Simulation summary

* monoclinic CASN (P2₁): r²SCAN strongest infrared line 884 cm-1, strongest infrared line's intensity 1074 km/mol, total infrared intensity 6818 km/mol, highest polar longitudinal frequency 1025 cm-1
* Ba3Sb2S7 (C2/c): r2SCAN+rVV10 and r2SCAN strongest infrared line 289 cm-1, strongest infrared line's intensity 342 km/mol, total infrared intensity 3385 km/mol, highest polar longitudinal frequency 492 cm-1
* chopinite magnesium phosphate: r²SCAN strongest infrared line 1078 cm-1, strongest infrared line's intensity 1474 km/mol, total infrared intensity 7698 km/mol, highest polar longitudinal frequency 1187 cm-1
* orthorhombic Cs₂Pd₃S₄ (Fmmm): r2SCAN+rVV10 and r2SCAN strongest infrared line 297 cm-1, strongest infrared line's intensity 187 km/mol, total infrared intensity 628 km/mol, highest polar longitudinal frequency 315 cm-1
* antifluorite potassium selenide: r2SCAN+rVV10 and r2SCAN strongest infrared line 130 cm-1, strongest infrared line's intensity 267 km/mol, total infrared intensity 267 km/mol, highest polar longitudinal frequency 173 cm-1
* orthorhombic CsSmMnSe₃ (Cmcm): r2SCAN+rVV10 and HSE06 strongest infrared line 126 cm-1, strongest infrared line's intensity 303 km/mol, total infrared intensity 1007 km/mol, highest polar longitudinal frequency 263 cm-1
* tetragonal barium gadolinium niobate (I4/m): r2SCAN and HSE06 strongest infrared line 484 cm-1, strongest infrared line's intensity 3220 km/mol, total infrared intensity 13397 km/mol, highest polar longitudinal frequency 699 cm-1
* triclinic Pd(O₂)F₂ (P1̄): r2SCAN+rVV10 and r2SCAN strongest infrared line 344 cm-1, strongest infrared line's intensity 824 km/mol, total infrared intensity 1841 km/mol, highest polar longitudinal frequency 1171 cm-1
* calcium-ferrite-type CaCr₂O₄: r2SCAN+U and HSE06 strongest infrared line 476 cm-1, strongest infrared line's intensity 753 km/mol, total infrared intensity 5143 km/mol, highest polar longitudinal frequency 728 cm-1
* Na3ReO5 (P3121): r²SCAN strongest infrared line 714 cm-1, strongest infrared line's intensity 1119 km/mol, total infrared intensity 4244 km/mol, highest polar longitudinal frequency 894 cm-1
* tetragonal AuAl₅Te₈ (P4̄2m): r2SCAN+rVV10 and r2SCAN strongest infrared line 304 cm-1, strongest infrared line's intensity 1568 km/mol, total infrared intensity 4035 km/mol, highest polar longitudinal frequency 365 cm-1
* rhombohedral Ba₂NCl (R3̄m): r2SCAN+rVV10 and r2SCAN strongest infrared line 155 cm-1, strongest infrared line's intensity 1507 km/mol, total infrared intensity 3016 km/mol, highest polar longitudinal frequency 421 cm-1
* triclinic Ag₃Hf₂F₁₄ (P1̄): r2SCAN and HSE06 strongest infrared line 446 cm-1, strongest infrared line's intensity 1187 km/mol, total infrared intensity 6859 km/mol, highest polar longitudinal frequency 639 cm-1
* monoclinic Li₅GaS₄ (P2₁/m): r²SCAN strongest infrared line 396 cm-1, strongest infrared line's intensity 398 km/mol, total infrared intensity 4266 km/mol, highest polar longitudinal frequency 474 cm-1
* triclinic MnC₆H₂O₄N₂·2H₂O (P1̄): r2SCAN+rVV10 and HSE06 strongest infrared line 3380 cm-1, strongest infrared line's intensity 4762 km/mol, total infrared intensity 16019 km/mol, highest polar longitudinal frequency 3443 cm-1
* orthorhombic CaV₄O₁₀ (Pmm2): r2SCAN+U and HSE06 strongest infrared line 537 cm-1, strongest infrared line's intensity 5144 km/mol, total infrared intensity 16974 km/mol, highest polar longitudinal frequency 1096 cm-1
* wurtz-stannite AgCd2GaSe4 (Pmn21): r2SCAN+rVV10 and r2SCAN strongest infrared line 244 cm-1, strongest infrared line's intensity 178 km/mol, total infrared intensity 1250 km/mol, highest polar longitudinal frequency 260 cm-1
* KNiPO4 (Pna21): r2SCAN+U and HSE06 strongest infrared line 1053 cm-1, strongest infrared line's intensity 882 km/mol, total infrared intensity 3681 km/mol, highest polar longitudinal frequency 1143 cm-1
* CuPt-ordered Ga₂AsP (R3m): r²SCAN strongest infrared line 342 cm-1, strongest infrared line's intensity 493 km/mol, total infrared intensity 1037 km/mol, highest polar longitudinal frequency 378 cm-1
* orthorhombic Y₃CoO₆ (Cmc2₁): r2SCAN+U and HSE06 strongest infrared line 351 cm-1, strongest infrared line's intensity 1593 km/mol, total infrared intensity 8384 km/mol, highest polar longitudinal frequency 712 cm-1
* triclinic C₁₈H₁₆N₁₄O₂Zn (P1̄): r2SCAN+rVV10 and r2SCAN strongest infrared line 3242 cm-1, strongest infrared line's intensity 5273 km/mol, total infrared intensity 15551 km/mol, highest polar longitudinal frequency 3382 cm-1
* orthorhombic TlFeBr₃ (Pnma): r2SCAN+U+rVV10 and HSE06 strongest infrared line 141 cm-1, strongest infrared line's intensity 147 km/mol, total infrared intensity 593 km/mol, highest polar longitudinal frequency 232 cm-1
* monoclinic BaAlBO₄ (Cm): r²SCAN strongest infrared line 911 cm-1, strongest infrared line's intensity 1305 km/mol, total infrared intensity 5610 km/mol, highest polar longitudinal frequency 1058 cm-1
* pyrite-type GeN2 (Pa-3): r²SCAN strongest infrared line 450 cm-1, strongest infrared line's intensity 2384 km/mol, total infrared intensity 2457 km/mol, highest polar longitudinal frequency 680 cm-1